First-principles data

According to r2SCAN+rVV10, the reaction H* + H* → H2(g) (recombinative desorption) with one atom from each of two neighbouring top atoms that aren't dimerised (GeH-H and GeH-H) on H-covered Si(001)-2×1, with its top two layers of Ge (2.36 nm² surface cell) has a TS distance between the two H atoms that become bonded of 0.77 Å, a transition-state interatomic distance of the Ge–H bond broken in the reaction, smaller of two values of 2.25 Å, a transition-state interatomic distance of the Ge–H bond broken in the reaction, larger of two values of 2.69 Å and a ν_i(TS), lower bound of 355 cm⁻¹.

According to r2SCAN+rVV10, the reaction H* + H* → H2(g) (recombinative desorption) at facing atoms of two dimer rows (Si-H and Si-H) on clean Si(001)-(2×1) apart from the reaction site (2.36 nm² surface cell) (remark: a bare dimer is flat rather than buckled in some state; its electronic state is in doubt) has a TS distance between the two H atoms that become bonded of 0.96 Å, a transition-state interatomic distance of the Si–H bond broken in the reaction, smaller of two values of 2.00 Å, a transition-state interatomic distance of the Si–H bond broken in the reaction, larger of two values of 2.02 Å and a ν_i(TS), lower bound of 387 cm⁻¹.